formula; space group; method; result
AgAu5Zn8; I-4; r2SCAN; field gradient Vzz (Ag) 2.29 ×10²¹ V/m²
Ag8Au2Sn; C2/m; r2SCAN; "field gradient Vzz (Au) 3.40 ×10²¹ V/m²; field gradient's asymmetry (Au) 0.02; quadrupole coupling size (Au) 44.9 MHz; highest NQR line (Au) 22.5 MHz"